First-principles data

LAK on r2SCAN geometries predicts that a Zn atom (bonded to 4 O; 3.89 Å from the defect) at an O vacancy (charge 0; the missing O was bonded to 1 Ga and 2 Zn; nearest metals Zn at 1.6 Å, Zn at 1.6 Å, Ga at 1.6 Å, Zn at 3.3 Å and Zn at 3.4 Å) in amorphous Ga-Zn oxide (Ga:Zn = 1:2) (remark: such values missed their lab check; a learned potential made the glass) has a ⁶⁷Zn quadrupole coupling constant (C_Q) of 24.5 MHz.
r2SCAN with semicore states gives a Zn atom (bonded to 5 O at 1.98 to 2.29 Å) in amorphous phase of In-Ga-Zn-O with 3:2:1 cation stoichiometry (pristine structure from quench run 5) (remark: such values missed their lab check; a learned potential made the glass) a ⁶⁷Zn quadrupole coupling constant (C_Q) of -12.5 MHz.
DFT (r2SCAN) predicts that a Zn atom (neighbours O at 1.94, 1.96 and 2.22 Å; H at 1.60 Å; nearest metal In at 2.79 Å; 1.6 Å from the defect) at an O vacancy with one H 2.9 Å away (charge -1; as H on metal; the missing O was bonded to 3 In and 1 Zn; the metals nearest to the vacant site are In at 1.9 Å, In at 2.1 Å, Zn at 2.2 Å, In at 2.2 Å and In at 3.6 Å) in amorphous phase of In-Ga-Zn-O with 4:1:1 cation stoichiometry (remark: such values missed their lab check; a learned potential made the glass; it may ionize in a larger cell; metals trap two of the electrons, and in HSE06 such forms are almost never as stable as charge +1) has a ⁶⁷Zn quadrupole coupling constant (C_Q) of 26.7 MHz and a quadrupolar asymmetry parameter η_Q of 0.22.
LAK on r2SCAN geometries gives a Zn atom (bonded to 4 O at 1.91 to 1.98 Å) in amorphous phase of In-Ga-Zn-O with 1:4:1 cation stoichiometry (pristine structure from quench run 7) (remark: such values missed their lab check; a learned potential made the glass) a ⁶⁷Zn quadrupole coupling constant (C_Q) of 17.1 MHz.
DFT (r2SCAN) predicts that a Zn atom (bonded to 4 O; to 3 O without the defect; 3.78 Å from the defect) at an O vacancy with one H 2.5 Å away (charge -1; as H on metal; the missing O was bonded to 1 Ga and 3 Zn; the metals nearest to the vacant site are Ga at 1.6 Å, Zn at 1.6 Å, Zn at 1.7 Å, Zn at 2.5 Å and Ga at 3.2 Å) in non-crystalline Ga-Zn oxide of metal composition Ga:Zn = 1:5 (remark: such values missed their lab check; a learned potential made the glass; metals trap two of the electrons, and in HSE06 such forms are almost never as stable as charge +1) has a ⁶⁷Zn quadrupole coupling constant (C_Q) of 41.4 MHz and a quadrupolar asymmetry parameter η_Q of 0.21.
LAK on r2SCAN geometries predicts that a Zn atom (bonded to 4 O; 3.50 Å from the defect) at interstitial H (charge -1; as a hydroxyl; nearest metals Ga at 2.3 Å, Ga at 2.3 Å, Zn at 3.0 Å, Ga at 3.0 Å and Ga at 3.1 Å) in non-crystalline Ga-Zn oxide of metal composition Ga:Zn = 5:1 (remark: such values missed their lab check; a learned potential made the glass; the structure isn't a minimum in HSE06; metals trap two of the electrons) has a ⁶⁷Zn quadrupole coupling constant (C_Q) of 40.1 MHz.
LAK on r2SCAN geometries predicts that a Zn atom (bonded to 4 O; 3.39 Å from the defect) at interstitial H (charge +1; as a hydroxyl; nearest metals Zn at 2.4 Å, Ga at 2.4 Å, Zn at 2.6 Å, In at 2.7 Å and Ga at 3.3 Å) in amorphous In-Ga-Zn oxide (In:Ga:Zn = 1:1:4) (remark: such values missed their lab check; a learned potential made the glass; includes a lasting rearrangement of the glass) has a ⁶⁷Zn quadrupole coupling constant (C_Q) of 34.3 MHz.
LAK on r2SCAN geometries predicts that a Zn atom (bonded to 4 O at 1.85 to 2.14 Å) in a-InGaZnO4 (cooling rate 3 K/ps) (pristine structure from quench run 6) (remark: such values missed their lab check; a learned potential made the glass) has a ⁶⁷Zn quadrupole coupling constant (C_Q) of 34.2 MHz.
HSE06 on r2SCAN geometries predicts that a Zn atom (bonded to 4 O; 3.78 Å from the defect) at an O vacancy with one H 3.4 Å away (charge -1; as H on metal; the missing O was bonded to 4 Zn; the metals nearest to the vacant site are In at 1.8 Å, Zn at 1.9 Å, Zn at 1.9 Å, Zn at 2.7 Å and Zn at 3.1 Å) in non-crystalline In-Zn oxide of metal composition In:Zn = 1:3 (remark: such values missed their lab check; a learned potential made the glass; it may ionize in a larger cell; metals trap two of the electrons, and in HSE06 such forms are almost never as stable as charge +1; the sign means little, as η is near 1) has a ⁶⁷Zn quadrupole coupling constant (C_Q) of 12.8 MHz.
DFT (r2SCAN) gives a Zn atom (bonded to 4 O; 3.74 Å from the defect) at interstitial H (charge -1; as a hydroxyl; nearest metals Ga at 2.4 Å, Zn at 2.5 Å, In at 2.6 Å, Zn at 2.8 Å and Zn at 2.8 Å) in amorphous phase of In-Ga-Zn-O with 1:3:2 cation stoichiometry (remark: such values missed their lab check; a learned potential made the glass; metals trap two of the electrons, and in HSE06 such forms are almost never as stable as charge +1) a ⁶⁷Zn quadrupole coupling constant (C_Q) of 49.8 MHz and a quadrupolar asymmetry parameter η_Q of 0.44.
HSE06 on r2SCAN geometries gives a Zn atom (bonded to 5 O; to 6 O without the defect; 3.42 Å from the defect) at an O vacancy (charge 0; the missing O was bonded to 3 Ga; nearest metals Ga at 1.5 Å, Ga at 1.9 Å, Ga at 2.2 Å, Ga at 3.1 Å and Zn at 3.4 Å) in non-crystalline Ga-Zn oxide of metal composition Ga:Zn = 2:1 (remark: such values missed their lab check; a learned potential made the glass; includes a lasting rearrangement of the glass) a ⁶⁷Zn quadrupole coupling constant (C_Q) of 17.4 MHz.
DFT (r2SCAN) predicts that a Zn atom (bonded to 4 O and 1 H; to 4 O without the defect; 1.69 Å from the defect) at interstitial H (charge -1; as H on metal; nearest metals Zn at 1.7 Å, Zn at 1.7 Å, Zn at 2.6 Å, Zn at 2.7 Å and Zn at 3.0 Å) in amorphous In-Ga-Zn oxide (In:Ga:Zn = 2:1:3) (remark: such values missed their lab check; a learned potential made the glass; usually not the lowest form at this charge; includes a lasting rearrangement of the glass) has a ⁶⁷Zn quadrupole coupling constant (C_Q) of -17.0 MHz and a quadrupolar asymmetry parameter η_Q of 0.73.